Formula; Space group; Method; Magnetization M [μB per atom]
Ce₂N₂Te; P3̄m1; r2SCAN; 0.00
BaGa₃Al; I4̄m2; r2SCAN; 0.00
LuAu₄Al₄; P4/mmm; PBE; 0.00
K₂Sr₂Pt; R3̄m; r2SCAN+rVV10; 0.00
AcBiO₂Se; Cm; r2SCAN; 0.00
Cu₂SbAsS₄; P2₁/m; r2SCAN; 0.00
KReO₄(CO₂); C2; r2SCAN; 0.00
Rh₃InH; Pm3̄m; r2SCAN; 0.00